DFT results

Task: estimate the transition-state theory on optB88-vdW//r2SCAN+rVV10 result for the reaction Hf(NMe2)4 → HfC8H24N4(H)* (in which the surface's O-H bond parts, with what it took from the surface in brackets; Hf(NMe2)4 = tetrakis(dimethylamido)hafnium) at a full inhibitor layer of hexamethyldisilazane (bound by SiMe3(NHSiMe3) + H* → SiC3H9* + SiC3H11N; 2.5 per nm²), less one molecule per cell, on a-HfO2 with an OH site density of 6.7 sites/nm² (lateral cell area 1.19 nm², under 10 Pa of gas) (remark: not checked against measurements; a product has no bond to the surface, and might desorb; one patch of a glass that a learned potential made; the product can fall back, so it assumes a further step that takes 1 s; with estimated vibrations).
Answer: base-10 logarithm of the per-site net rate in s⁻¹ at 150 °C, assuming no competing reactions -7.0, base-10 logarithm of the per-site net rate in s⁻¹ at 250 °C, assuming no competing reactions -9.5 and base-10 logarithm of the per-site net rate in s⁻¹ at 350 °C, assuming no competing reactions -11.3

Task: estimate the transition-state theory on r2SCAN+rVV10 result for the reaction [C6H4N3]* + RuO4 → [C6H4N3]O2RuO2* at a full inhibitor layer of benzotriazole (bound by benzotriazole + OH* → C6H4N3* + H2O; 2.1 per nm²), less one molecule per cell, on a-SiO2 with an OH site density of 4.1 sites/nm² (lateral cell area 1.45 nm², under 10 Pa of gas) (remark: not checked against measurements; a higher saddle may lie on the way; an unconfirmed saddle; one patch of a glass that a learned potential made; the product can fall back, so it assumes a further step that takes 1 s; the reference layer relaxed to a lower form; the slab has a lower form; with estimated vibrations).
Answer: base-10 logarithm of the per-site net rate in s⁻¹ at 150 °C, assuming no competing reactions -3.7, base-10 logarithm of the per-site net rate in s⁻¹ at 250 °C, assuming no competing reactions -4.6 and base-10 logarithm of the per-site net rate in s⁻¹ at 350 °C, assuming no competing reactions -5.7

Task: estimate the transition-state theory on ωB97M-V//r2SCAN+rVV10 result for the reaction N-H* + HfCp(OMe)3 → N-Hf(C5H5)(OMe)2* + MeOH (HfCp(OMe)3 = (cyclopentadienyl)trimethoxohafnium) at a full inhibitor layer of acetylacetone (enol) (bound by Hacac + NH2* → C5H7O2* + NH3; 3.4 per nm²), less one molecule per cell, on NH2/NH-terminated amorphous Si3N4 (4.3 NH2/nm², 4.3 NH/nm²) (lateral cell area 1.16 nm², under 10 Pa of gas) (remark: not checked against measurements; its edge-sharing tetrahedra may be unusually reactive; one patch of a glass that a learned potential made; the slab has a lower form; with estimated vibrations).
Answer: base-10 logarithm of the per-site net rate in s⁻¹ at 150 °C, assuming no competing reactions -15.7, base-10 logarithm of the per-site net rate in s⁻¹ at 250 °C, assuming no competing reactions -13.9 and base-10 logarithm of the per-site net rate in s⁻¹ at 350 °C, assuming no competing reactions -12.6

Task: estimate the transition-state theory on optB88-vdW//r2SCAN+rVV10 result for the reaction [C2F3O2]* + Mo(CO)6 → [C2F3O2]Mo(CO)5* + CO at a full inhibitor layer of CF3COOH (bound by CF3COOH + OH* → C2O2F3* + H2O; 3.6 per nm²), less one molecule per cell, on amorphous Al2O3 with 7.2 OH per nm² (1.11 nm² cell, gas at 10 Pa) (remark: not checked against measurements; one patch of a glass that a learned potential made; the slab has a lower form; with estimated vibrations).
Answer: base-10 logarithm of the per-site net rate in s⁻¹ at 150 °C, assuming no competing reactions -5.2, base-10 logarithm of the per-site net rate in s⁻¹ at 250 °C, assuming no competing reactions -3.5 and base-10 logarithm of the per-site net rate in s⁻¹ at 350 °C, assuming no competing reactions -2.9